Simulation summary

magnesium cyanamide (MgCN₂) (space group P6₃/mmc), evaluated at temperature T = 600 K by DFT-r2SCAN => κ_lat (a axis) 12 W/mK, lattice contribution to the b-axis thermal conductivity 12 W/mK, lattice thermal conductivity κ_l in the c direction 12 W/mK